Calculated properties

formula  symmetry  method  result
FeMoF5  C2/c  HSE  computed least direct gap 3.81 eV
CaPdAu  Imma  r²SCAN  colour CIELAB (L*) 83; colour CIELAB (a*) 3; colour CIELAB (b*) 4; colour CIELAB (C*) 6
CsH4I3  C2/m  r2SCAN+SOC  r2SCAN gap with the coupling 1.71 eV
FeCoB  Pnma  r²SCAN  bulk modulus 245 GPa